harmonic transition-state theory on RPBE//rev-vdW-DF2 run on decomposition of surface-bound BHOC(CH3)(CHC(CH3)(O)) to adsorbed acetylacetonate and adsorbed BH on ruthenium (10-15), acac: acetylacetonate finished: log10 of the forward rate constant in s⁻¹ (200 °C) = 8.6, log10 of the forward rate constant in s⁻¹ (300 °C) = 9.4, log10 of the forward rate constant in s⁻¹ (400 °C) = 10.0, log10 of the backward rate constant in s⁻¹ (300 °C, per site at unit coverages) = 5.3